Simulation summary

[DFT-r2SCAN] near-interface O vacancy with added NH, for a-Al2O3 on a-InGaZnO4, z = 0.2 Å into amorphous InGaZnO4, with z = 0 at interface 1 (remark: one site in one model; the glass itself may hold the carrier; the passivant doesn't stay bonded at the defect; the defect moves or rebonds away from this site; includes a wider rearrangement of the stack; an unsure charge correction; the same calculation in HSE06 missed its lab check): transition level above valence band of amorphous InGaZnO4 (+5/+3) = 0.83 eV, transition level above valence band of amorphous InGaZnO4 (+3/0) = 0.83 eV
[TASK] C_O with added H near the a-SiO2/a-InGaZnO4 interface, z = 2.5 Å into amorphous InGaZnO4, with z = 0 at interface 2 (remark: one site in one model; a metastable level in HSE06; includes a wider rearrangement of the stack; an unsure charge correction; its depth differs with its charge; the same calculation in HSE06 missed its lab check): transition level above valence band of amorphous InGaZnO4 (+2/+1) = 1.45 eV